{"formula": "1T-platinum disulfide", "case": "carriers: holes", "xc": "PBEsol, with HSE06's band energies", "hole mobility μ_h along the tetragonal, trigonal or hexagonal c axis [cm2/V·s]": 37, "p-type weighted mobility μ_p(m_d*/m_0)^(3/2) [cm2/V·s]": 230, "hole transport relaxation time τ_h [fs]": 20, "thermopower magnitude at a hole density of 10¹⁸ cm⁻³ from the same model [μV K⁻¹]": 570, "hole density-of-states effective mass (HSE06 bands) [m₀]": 3.21}